Simulation summary

compound & system & method & remark & result \\
\hline
interstitial N at the coincidence interface of B20 CoSi(001) with Ti-terminated TiN(111) & interfacial solute density of one atom per 1.15 nm², 6:15 surface cells in coincidence at 0°, TiN side strained by 1.5% and -2.4% & DFT-PBEsol & not checked against measurements; an idealized interface, with no sites tried inside the TiN; the interface was relaxed in a higher electronic state & minimum segregation energy over all sites, referenced to an interstitial site in bulk CoSi (negative = attractive) -3.64 eV \\
oxygen vacancy (V_O) in amorphous indium gallium zinc oxide with In:Ga:Zn = 4:2:3 & averaged across sites & DFT-r2SCAN & a learned potential made the glass; probably too shallow; leaves out levels buried in the valence band, so may be too shallow; some of its traps are shallow in r2SCAN, and may ionise in a larger cell & filled Kohn-Sham defect level relative to the conduction band minimum, charge 0 -0.52 eV \\
stack of α-In2Se3 (fourfold side down), α-In2Se3 (fourfold side up) and α-In2Se3 (fourfold side down) (bottom to top) in AbBcA CbAaC BcCaB stacking & sites labeled bottom to top, uppercase for anions and lowercase for cations & optB86b-vdW & not checked against measurements & calculated bandgap 0.39 eV \\
amorphous InGaZnO4 of low density (5.53 g/cm³) & nearest metal to an H on metal at an O vacancy holding one H (charge +1) & r2SCAN ΔSCF & not checked against measurements; a learned potential made the glass; without the cell's charged background, about 0.2 eV higher per unit of positive charge; some sites include a lasting rearrangement of the glass & minimum Zn 2p core-level binding-energy shift over 4 Zn sites (relative to the Zn mean in the defect-free film) 0.43 eV; Zn 2p chemical shift with respect to the average Zn 2p binding energy in the defect-free film, highest of 4 sites where that atom is zinc 0.82 eV \\
oxidation of the Si-Si bond in the silicon cluster model Si(OH)₃-SiH₃ by H₂O₂ in aqueous solution & 2 additional explicit water molecules, 1 M etchant, stepwise oxidation & LC-ωPBE-D3(BJ)/SMD//B3LYP-D4 & this method missed its lab check; the change with temperature is unreliable & log10 of the per-bond transition state theory rate in s⁻¹ at 80 °C in 1 M etchant -5.5 \\
amorphous Ga-Zn-O with Ga:Zn = 1:2 & O atom (neighbours Zn at 1.93 Å (which has 4 O), Zn at 1.97 Å (4 O), Ga at 1.99 Å (3 O), Zn at 2.28 Å (5 O); 2.59 Å from the defect) at an O vacancy (charge +1; the missing O was bonded to 1 Ga and 2 Zn; nearest metals Ga at 1.7 Å, Zn at 2.0 Å, Zn at 2.3 Å, Ga at 3.2 Å and Ga at 3.5 Å) & DFT-r2SCAN & not checked against measurements; a learned potential made the glass; this form is never the stable one in HSE06 & Fermi contact coupling A_iso of ¹⁷O -58.6 MHz; smallest-magnitude principal component of the oxygen-17 hyperfine interaction -46.6 MHz; intermediate-magnitude principal value of the ¹⁷O hyperfine tensor -46.7 MHz; ¹⁷O HFC tensor principal value of greatest magnitude -82.4 MHz \\
bare α-quartz SiO2(0001), closed by siloxane bridges & gain peak (mostly the rock of CH3 bonded to N; the highest in wavenumber of 3 such) in the infrared difference spectrum (after less before, reacting groups only, field normal to the surface, 20 cm-1 line width) of the step Hf(NEtMe)4 → Hf(NEtMe)3* + NEtMe*, 1.4 nm² cell & r2SCAN+rVV10 & such values missed their lab check in r2SCAN+rVV10; the product may have lower forms & band position (harmonic approximation) 1230 1/cm \\
gas-phase dissociative ionization e⁻ + GaMe2(OMe) → GaMe(OMe)⁺ + CH3 + 2 e⁻ & - & PBE0-D3(BJ)//ωB97X-D3(BJ) & not checked against measurements & reaction threshold energy from thermochemistry at 0 K 9.67 eV \\